Calculated properties

r²SCAN run on W occupying Sc sites at the coincidence-lattice interface of Al₃Sc(111) against N-terminated TaN(0001) (WC structure), substituting on the most compressed Sc site, one solute atom per 0.87 nm², matched at 1:4 surface cells, rotated by 0°, TaN strained by -1.6% and -1.6% (remark: not checked against measurements; an idealized interface, with no sites tried inside the TaN) finished: solute segregation energy, referenced to a substitutional site in bulk Al₃Sc (negative values favour segregation) = 0.62 eV
r2SCAN+rVV10 run on wurtzite AlN with Zn on 16.7% of the cation sites and Ti on 16.7% of the cation sites, (0001) film at -2% biaxial strain, one quasi-random Al32Zn8Ti8N48 cell, uniform polarization reversal through the layered hexagonal structure finished: average displacement of the anions with respect to the cations = 1.264 Å, average effective charge carried by an anion during switching = -2.91 e
RPBE run on germanium, defect pair of Si at a substitutional site and As at a substitutional site, exp. lattice, q = +1, C3v finished: mean Si–Ge distance over 3 neighbors of the defect Si atom in a 64-site cell with one k-point = 2.407 Å
PBE0-D3(BJ)/SMD//B3LYP-D4 run on breaking of the Hf–O bond of cluster Hf(OH)₃–OZr(OH)₃ (model of doped or mixed HfO₂) by H₂O₂ in water without cleaving the O–O bond of H₂O₂, microsolvated by 3 extra waters, 1 mol/L etchant, metal binds the entering ligand first (remark: this method missed its lab check; the metal has fewer neighbors than in many solids, so may react far more easily than its film; the metal may hold too few waters; ωB97M-V's barriers on metals are below measured ones; forms with a further bridge, which can be much lower, were left out) finished: per-bond log10 TST rate (rate in s⁻¹) for 1 M etchant at T = 25 °C = 4.6
r2SCAN+rVV10 run on Q³ α-cristobalite SiO₂(101) surface (4.9 SiOH nm⁻²), band of the Mo-Cl stretch of Cl bonded to Mo (one mode per cell) at the reacting site after the step O-MoCl4* + AlEt3 → O-MoEtCl3* + AlEt2Cl (earlier: MoCl5 binds at O-H and loses Cl as HCl), cell area 1.6 nm² (remark: such values missed their lab check in r2SCAN+rVV10; the product may have lower forms; less sure, as it couples to atoms that were held) finished: harmonic frequency = 416 cm⁻¹, harmonic frequency ω of the deuterated analog (D for H) = 415 cm⁻¹
binary-encounter-Bethe (BEB) theory on G0W0 levels//ωB97X-D3(BJ) run on gaseous Ru(OMe), name: methoxoruthenium (remark: not checked against measurements) finished: Maxwellian electron-impact ionization rate coefficient at Te = 2 eV = 1.2e-15 m³/s, Maxwellian electron-impact ionization rate coefficient at Te = 3 eV = 6.3e-15 m³/s, Maxwellian electron-impact ionization rate coefficient at Te = 5 eV = 2.9e-14 m³/s, Maxwellian electron-impact ionization rate coefficient at Te = 10 eV = 1.1e-13 m³/s
HSE06 on r2SCAN geometries run on elemental silicon [Fd3̄m], platinum interstitial at the 90° Shockley partial, Burgers vector 1/6⟨112⟩, line along ⟨110⟩, glide plane (111), core structure: glide set, with the double-period reconstruction, one defect per 15.4 Å of line (remark: the same calculation in r2SCAN missed its lab check) finished: binding energy to the dislocation (positive = attractive) at a Fermi level 0.09 eV above the VBM = 1.22 eV, binding energy to the dislocation (positive = attractive) at a Fermi level 0.97 eV above the VBM = 1.22 eV
ωB97X-D3(BJ) run on gas-phase abstraction Ru(EtCp)(dmpd) + F → Ru(CH3C(CH2)CHC(CH2)CH2)(EtCp) + HF, dmpd: 2,4-dimethylpentadienyl finished: r(C–H) of the reacting bond in the first reactant = 1.10 Å, MBO of the reacting C–H bond in reactant 1 = 0.96, q_Hirshfeld(Ru) in the first reactant = 0.34 e, net atomic charge on the first reactant's reaction-site C from Hirshfeld population analysis = -0.11 e
LDA run on Lu-doped monoclinic ZrO₂ (P21/c) with Lu on 6.25% of cation sites and charge-compensating vacancies on 1.56% of O sites, in-plane lattice fixed to the polar phase's (001) plane at +2% biaxial strain, most stable orientation of this phase, one Zr₃₀Lu₂O₆₃ special quasirandom structure (remark: not checked against measurements) finished: energy referenced to the polar Pca21 film = -66.0 meV per formula unit
RPBE//rev-vdW-DF2 run on W(cyclo[CCHCHCHCHCH]) on the W(110) surface (remark: the same calculation in rev-vdW-DF2 missed its lab check; an adsorbate's ring lies on the surface, and has nearly left its metal) finished: formation energy E_f with respect to solid tungsten and gaseous CH₄ and H₂ = 7.49 eV
r2SCAN+rVV10 run on diamond (110) face with all other surface sites capped by H atoms, reaction H(g) + SiH2Cl* → SiH2* + HCl(g) (abstraction by a radical) at a surface C atom, C-H at a neighbouring site, 1.07 nm² periodic surface cell finished: transition-state interatomic distance of the H–Cl bond made in the reaction = 1.60 Å, R(Si-Cl) in the transition-state geometry, bond broken = 2.32 Å, lower bound on the imaginary frequency of the transition state = 506 cm⁻¹
r2SCAN+rVV10 run on Au adatom on Re(0001) (remark: this method missed its lab check on barriers) finished: surface migration energy by the hopping mechanism, easiest direction = 0.232 eV
r²SCAN run on amorphous oxide of Ga and Zn in the atomic ratio 5:1, O atom (bonded to 3 Ga; 3.39 Å from the defect) at interstitial H (charge +1; as a hydroxyl; nearest metals Ga at 2.3 Å, Ga at 2.4 Å, Ga at 2.5 Å, Ga at 2.6 Å and Ga at 3.4 Å) (remark: such values missed their lab check; a learned potential made the glass; includes a lasting rearrangement of the glass) finished: oxygen-17 quadrupolar coupling C_Q = 5.73 MHz, electric field gradient asymmetry parameter = 0.23
RPBE on rescaled rev-vdW-DF2 geometries run on one Zn atom filling a monovacancy 3.6 Å beneath the Cu(100) surface (remark: the same calculation in rev-vdW-DF2 missed its lab check on pure metals) finished: substitution energy of Zn for Cu relative to bulk Zn and bulk Cu = -0.23 eV, E_seg (vs. equivalent site 5.4 Å deep, negative when this site is preferred) = 0.00 eV
r2SCAN on HSE06 geometries run on magnesium monoxide, defect pair of O-site N and Mg-site Li, charge 0, spin 1, approx. C2v (remark: such values missed their lab check; not corrected for spin contamination) finished: electron spin dipole-dipole part of the fine-structure parameter D = 37814 MHz, spin-spin ZFS parameter abs(ESS) = 214 MHz
HSE run on corundum (aluminum(III) oxide), defect pair of Al-site Y and Al-site Mg, charge 0, spin 1/2, about C1 symmetry, nucleus: Mg with 6 O at 1.90 to 2.30 Å, part of the defect, 2.3 Å from the atom with the most spin finished: ²⁵Mg quadrupolar coupling constant CQ = 8.77 MHz, asymmetry parameter η = 0.77, Voronoi atomic spin population ρ = -0.002 electrons, Ns↑ − Ns↓ in the atom's PAW sphere = -0.001 electrons, spin-up minus spin-down p occupation in the atom's PAW sphere = -0.001 electrons
ωB97X-D3(BJ) run on product complex of the gas-phase ligand exchange Sb(N(CH3)2)3 + AlH3 → SbH(N(CH3)2)2 + AlH2(N(CH3)2), singlet spin state finished: Al–N distance (bond formed in the reaction) = 1.87 Å, Al-N Mayer bond order (bond formed by the reaction) = 0.79
RPBE on r2SCAN geometries run on Mo₃Al [Pm3̄n], Mo-site Sb (remark: not checked against measurements) finished: heat of solution of antimony (references: bulk Sb and bulk Mo) = 2.47 eV
r2SCAN on r2SCAN+rVV10 geometries run on GeS₂ in the amorphous state, reaction Ge-S + HCl → Ge-Cl + H-S of one molecule with one Ge-S bond, scission of a representative 2.27 Å bond, with 4 S around the attacked germanium and 2 Ge subtending 82° at the leaving sulfur (remark: the same calculation in r2SCAN+rVV10 missed its lab check on reaction energies; a learned potential made the glass) finished: energy change on reaction, starting from the free gas and the gas-free glass (negative when favoured) = 0.15 eV
GGA-PBEsol run on iridium [Fm3̄m], In impurity on the (111) surface, close-packed B step (triangular riser) of the non-reconstructed (332) vicinal face, 12.5 Å terrace width, In line density 1 per 8.1 Å of step, reference state: In dopant in a topmost-layer Ir site midway across the terrace (remark: not checked against measurements) finished: relative energy of the solute on a step-edge Ir lattice site = -0.66 eV, site energy of the solute embedded in the lower terrace in place of a top-layer iridium atom at the step foot = 1.41 eV, energy of the adatom site at the step, with the extra Ir atom at its bulk chemical potential = -0.42 eV, E_site (solute adatom on the terrace, μ_Ir = E_bulk per atom) = 0.36 eV
ωB97X-D3(BJ) run on gas-phase addition Mo((CH3)3CN)2Cl2 + SiH4 → Mo((CH3)3CNH)((CH3)3CN)(SiH3)Cl2 finished: q_Hirshfeld(Mo) in the first reactant = 0.70 e, separation between the H and Si atoms of the second reactant's reacting bond = 1.48 Å, MBO of the reacting H–Si bond in reactant 2 = 0.96
RPBE run on diffusion of the interstitial F along the Σ11 (113)[1-10] symmetric tilt grain boundary in L12 Al3Sc (remark: not checked against measurements) finished: migration energy barrier in the [11̄0] direction = 0.81 eV, migration energy barrier in the [332̄] direction = 1.19 eV, lowest-direction migration energy relative to bulk = 0.32 eV, migration barrier in the easiest direction minus the bulk's, plus the segregation energy = -0.85 eV
rev-vdW-DF2 run on Ti(CH2)(CH3)Cp2 adsorbed on Si/Ti-terminated C54-TiSi2(131) (axes a < b < c) (remark: an adsorbate's ring lies on the surface, and has nearly left its metal) finished: minimum bond length from adsorbed-species titanium to surface silicon = 2.50 Å, shortest titanium-titanium bond from adsorbate to surface = 2.87 Å
HISS run on SiO2 on Si(110), Si dangling bond (backed by three Si, a centre of the Pb family) with added OH near the interface, 0.8 Å into the Si from interface 2 (remark: one site in one model; the site was built around H, so may be tight; a lower structure may be missing; not checked against measurements) finished: ΔE_pass vs. O₂ and H₂ molecules, Fermi level at the Si midgap (exothermic < 0) = -4.16 eV, passivation reaction energy ΔEr (products minus reactants, H₂O source, 1/2 H₂ by-product, EF at mid-gap of Si) = -1.40 eV